compound; space group; theory; calculated energy difference ΔE_g between the smallest direct and fundamental band gaps in TASK [eV]
SrZrTeO6; P312, no. 149; TASK; 0.06